Computed values

1. scandium monoselenide (P-6m2): r²SCAN free-carrier plasma energy without interband screening 2.31 eV, smallest principal Drude plasma energy ħω_p 2.23 eV, lowest plasmon frequency 9.16 eV, interband transition threshold 0.59 eV, solar absorptivity of the opaque material 66 %, visible light transmittance of a 10 nm film 47 %
2. Rb<sub>3</sub>LaBi<sub>2</sub>S<sub>6</sub> (C2/m): r2SCAN+rVV10 hole effective mass at 2 degrees from the crystallographic a direction 1.2 m0, m<sub>h</sub>* (∥ b) 1.3 m0, hole effective mass at 2 degrees from the direction perpendicular to the ab plane 27 m0
3. K<sub>2</sub>CaI<sub>4</sub> (Pbam): r2SCAN+rVV10 magnitude of the Ca quadrupole coupling constant 1.38 MHz, highest nuclear quadrupole resonance frequency of calcium 0.286 MHz
4. Ba<sub>2</sub>(TeO<sub>2</sub>)(TeO<sub>3</sub>) (Pm): r²SCAN B/G 2.43, longitudinal sound velocity 3.58 km s⁻¹, speed of sound (transverse waves) 1.85 km s⁻¹, average acoustic velocity 2.07 km s⁻¹, Debye temperature T<sub>D</sub> 224 K, theoretical minimum κ<sub>L</sub> 0.54 W m⁻¹ K⁻¹
5. Ti<sub>2</sub>MnGa (P4/mmm): r²SCAN free-carrier plasma energy without interband screening 2.62 eV, smallest principal Drude plasma energy ħω_p 2.57 eV, lowest plasmon frequency 15.81 eV, solar absorptivity of the opaque material 45 %, visible light transmittance of a 10 nm film 13 %, hyperbolic bandwidth 0.00 eV
6. K3TbCl6 (P21/c): r2SCAN+rVV10 ΔH<sub>f</sub> -2.50 eV per atom
7. TaCuSi<sub>2</sub> (P4/nmm): r²SCAN imaginary part of the interband dielectric function at 3 eV 19, imaginary part of the interband dielectric function at 5 eV 15
8. MgMoRh<sub>6</sub> (P4/mmm): r²SCAN Re ε<sub>r</sub> at 633 nm wavelength -18, dielectric loss factor ε″ at 633 nm wavelength 46
9. Hg<sub>2</sub>GeSe (Pmn2<sub>1</sub>): r2SCAN+rVV10 C<sub>abs</sub>/V of a small sphere in water (400–700 nm) 14 μm²/μm³, C<sub>abs</sub>/V of a small sphere in water (700–1350 nm) 6.6 μm²/μm³
10. Ca<sub>2</sub>YZn<sub>4</sub>Ge<sub>4</sub> (Immm): r²SCAN Re ε<sub>r</sub> at 633 nm wavelength 10, dielectric loss factor ε″ at 633 nm wavelength 15
11. Cs2UO2Br4 (P21/c): r2SCAN+rVV10 number of 2p electrons per oxygen atom in filled states 4.4, occupied O 2p band centre relative to the VBM -3.00 eV, number of 4p electrons per bromine atom in filled states 5.4, occupied Br 4p band centre relative to the VBM -0.88 eV
12. La<sub>2</sub>Nb<sub>3</sub>O<sub>8</sub>S<sub>2</sub> (Pnnm): r²SCAN m<sub>e</sub>* 1.40 m0
13. β-boric oxide (Cmc2<sub>1</sub>): r2SCAN shifted to the HSE06 gap real part of the refractive index for E ∥ a at 589 nm 1.68, refractive index for 589 nm light polarised parallel to the b-axis 1.66, real part of the refractive index for E ∥ c at 589 nm 1.67; vs expt.: B2O3 (B2O3-I (trigonal), P3121): refractive index = 1.653 (single crystal, at 589 nm, in the basal plane, immersion); B2O3 (phase not stated): refractive index = 1.615 (at 589 nm, along c)
14. CuSnTeO<sub>6</sub> (C2/c): r2SCAN shifted to the HSE06 gap photon energy at which the direct absorption coefficient reaches 1 μm⁻¹ 3.51 eV, theoretical excess of the optical onset over the energy gap 0.16 eV, photon energy at which the direct absorption coefficient reaches 10 μm⁻¹ 3.60 eV, linear absorption coefficient (direct transitions, 589 nm) 0.00 per μm, ideal PCE at 0.5 μm absorber thickness (direct transitions only) 1.2 %
15. VCr<sub>3</sub>Ga<sub>2</sub>C<sub>2</sub> (P3m1): r²SCAN ħω_p 2.26 eV, Fermi velocity v<sub>F</sub> (rms) 1.96 ×10⁵ m/s, ρ<sub>0</sub> × λ 21.5 ×10⁻¹⁶ Ω m², ħω_p,min 0.91 eV, maximum plasma energy ħω_p 2.69 eV, resistivity–mean free path product along the best axis 15.5 ×10⁻¹⁶ Ω m²
16. Sc<sub>8</sub>RuIr<sub>2</sub> (C2/m): r²SCAN elastic constant C<sub>44</sub> 10.9 GPa, elastic constant C<sub>55</sub> 30.6 GPa, elastic constant C<sub>66</sub> 17.7 GPa, elastic constant C<sub>15</sub> -3.4 GPa, elastic constant C<sub>25</sub> 3.2 GPa, elastic constant C<sub>35</sub> -8.1 GPa
17. Hf2CSe (P63/mmc): r²SCAN ΔH<sub>f</sub> -1.31 eV per atom
18. Ra(OH)Cl·2H2O (P4/nmm): HSE06 theoretical band gap 6.34 eV
19. ZrAg4 (Pnma): r²SCAN atomic volume 18.0 Å^3/atom
20. Ba<sub>2</sub>(C<sub>2</sub>O<sub>4</sub>)<sub>2</sub>·7H<sub>2</sub>O (C2/c): r2SCAN+rVV10 energy above hull (E<sub>hull</sub>) 24 meV per atom, cohesive energy 4.61 eV per atom, ρ 2.81 g/cc
21. Cs<sub>2</sub>AcUS<sub>4</sub> (P2/m): r2SCAN+rVV10 atomic volume 32.6 Å^3/atom
22. Sr<sub>2</sub>MnTaO<sub>6</sub> (C2/m): r2SCAN+U m<sub>h</sub>* normal to the bc plane 0.35 m0, c-axis hole effective mass 2.2 m0, m<sub>h</sub>* (∥ b) 2.2 m0
23. ScRh6SiP3 (P-6): r²SCAN Re ε<sub>r</sub> at 633 nm wavelength 7.3, dielectric loss factor ε″ at 633 nm wavelength 20
24. Bi<sub>2</sub>CuRhO<sub>6</sub> (P2<sub>1</sub>/c): r²SCAN distance between the nearest copper and oxygen atoms 1.95 Å, distance between the nearest rhodium and oxygen atoms 1.99 Å, distance between the nearest bismuth and oxygen atoms 2.27 Å